Calculated properties

| Compound | Space group | Case | Theory | H adsorption energy at an anion site [eV] |
|---|---|---|---|---|
| (110) double perovskite WNiBa2O6 surface | - | on: anion | r2SCAN+U | -0.43 |
| AgCuVO4 | Pnma | (010) surface, on: anion | r2SCAN+U | -1.04 |
| (010) V2ScO6 surface | Cm, #8 | on: anion, u: V 0 | r2SCAN+U with 0 eV on V | -0.66 |
| (0001) Ta7LaO19 surface | P-6c2, #188 | - | DFT-r2SCAN | -0.42 |
| CuV2O6 | P-1 | (101) surface | DFT-r2SCAN | -0.69 |
| (010) NbCrCaSrO6 surface | Pc, #7 | on: anion | r2SCAN+U | -0.99 |
| Na4Ni5O10 | P-1 | (2-21) surface | r2SCAN+U | -1.46 |
| (103) Ti7O13 surface | P-1, #2 | - | r2SCAN+U | -0.02 |
| Fe3BO6 | Pnma | (011) surface, on: anion | r2SCAN+U | -1.82 |
| (100) HoAsO4 surface | I4_1/amd, #141 | - | DFT-r2SCAN | 0.66 |
| (110) pyrochlore Ru2Lu2O7 surface | - | - | DFT-r2SCAN | -1.17 |
| SrV4O10 | P-1 | (001) surface | r2SCAN+U | -0.65 |
| (001) beta′-MoO3 surface | P2_1/c, #14 | - | r2SCAN+U | -0.96 |
| (121) MnNdO3 surface | Pnma, #62 | on: anion | r2SCAN+U | -1.39 |
| Li5Ni3Ti2O10 | P-1 | (-121) surface | r2SCAN+U | -1.54 |
| (100) CoCu2SiO5 surface | C2/m, #12 | on: anion | r2SCAN+U | -0.55 |